LDA predicts that La2Br4ICl (Amm2) (remark: doubtful: it relaxed to a cell whose proportions differ from the given one's by over 8%) has an energy of mixing from LaBr2I and LaBr2Cl in the Cmcm structure of 9.670 meV/atom, a hole mass (harmonic mean over directions) of 0.866 m_e and a highest zone-centre vibration of the computed cell of 212.6 cm⁻¹.